Calculated properties

RPBE ΔSCF on r²SCAN+rVV10 geometries run on bare Mo(110) surface, Cl atom (bonded to W, and to 3 Mo of the surface; one of 2 alike) of intact adsorbed WOCl4, coverage 0.89 per nm² (remark: not checked against measurements; partly dissociated, with a bond stretched by over 18%; at best metastable, as a reacted form is lower) finished: core-level Cl 2p3/2 binding-energy shift (relative to Cl bonded to W in gaseous WOCl4, after adding the adsorbate-free surface's work function) = -1.97 eV
HSE06 on r²SCAN geometries run on amorphous indium gallium oxide with an atomic In:Ga ratio of 1:2, O atom (bonded to 2 In and 1 Ga; to 1 In and 2 Ga without the defect; 3.30 Å from the defect) at an O vacancy with two H 3.5 and 4.1 Å away (charge 0; as two H on metals; the missing O was bonded to 1 In and 2 Ga; the metals nearest to the vacant site are Ga at 2.0 Å, In at 2.0 Å, Ga at 2.3 Å, In at 3.0 Å and In at 3.5 Å) (remark: such values missed their lab check; a learned potential made the glass) finished: quadrupole coupling C_Q of ¹⁷O = 5.50 MHz
B3LYP-D4/C-PCM run on the intermediate in the aqueous oxidation of the Si-Si bond of SiH2(OH)-SiH3 (a cluster model of silicon) by H2O2 with NH3, 3 further explicit waters, etchant at 1 mol/L, its parts already together, multistep oxidation; at this point: adduct finished: Si-Si distance (bond to the leaving group) = 2.364 Å
r²SCAN-D4//ωB97X-D3(BJ) run on the product complex of the gas-phase ligand exchange Ta(CH3O)5 + Al(CH3)3 → Ta(CH3O)4(CH3) + Al(CH3O)(CH3)2, singlet (remark: not checked against measurements) finished: enthalpy at 298 K relative to the separated reactants = -181.6 kJ/mol
DD-RSH-CAM run on AlInP2 (P-4m2, #115), Ge(Al) center finished: distance from the Ge atom to its nearest neighbour, P (charge 0) = 2.44 Å, displacement of the Ge atom from the lattice site (charge 0) = 0.07 Å, distance from the Ge atom to its nearest neighbour, P (charge -1) = 2.51 Å, displacement of the Ge atom from the lattice site (charge -1) = 0.22 Å
r2SCAN run on amorphous Ga2O3, Ga atom (bonded to 5 O; 3.24 Å from the defect) at interstitial H (charge +1; as a hydroxyl; nearest metals Ga at 2.4 Å, Ga at 2.5 Å, Ga at 2.5 Å, Ga at 2.6 Å and Ga at 3.0 Å) (remark: not checked against measurements; a learned potential made the glass; without the cell's charged background, about 0.2 eV higher per unit of positive charge; with the core hole its sign may differ) finished: initial-state Ga 1s binding-energy shift (relative to its element's mean in the defect-free film) = 0.19 eV, initial-state Ga 1s binding-energy shift (relative to the same atom without the defect) = 0.07 eV
harmonic transition-state theory on RPBE//rev-vdW-DF2 run on formation of AlH* and N(CH3)3* from AlH(N(CH3)3)* on the Ni2Al3(10-11) surface terminated by Al atoms finished: log10 of the forward rate constant in s⁻¹ (200 °C) = 7.8, log10 of the forward rate constant in s⁻¹ (300 °C) = 8.8, log10 of the forward rate constant in s⁻¹ (400 °C) = 9.6, log10 of the backward rate constant in s⁻¹ (300 °C, per site at unit coverages) = 9.2
LAK on r²SCAN geometries run on a-InGaZnO (In:Ga:Zn = 1:3:2), Ga atom (bonded to 5 O; 3.28 Å from the defect) at an O vacancy with one H 2.6 Å away (charge -1; as H on metal; the missing O was bonded to 1 Ga and 3 Zn; the metals nearest to the vacant site are Ga at 1.5 Å, Zn at 1.7 Å, Zn at 1.8 Å, Zn at 3.0 Å and Ga at 3.3 Å) (remark: such values missed their lab check; a learned potential made the glass; metals trap two of the electrons, and in HSE06 such forms are almost never as stable as charge +1) finished: quadrupole coupling C_Q of ⁷¹Ga = -10.7 MHz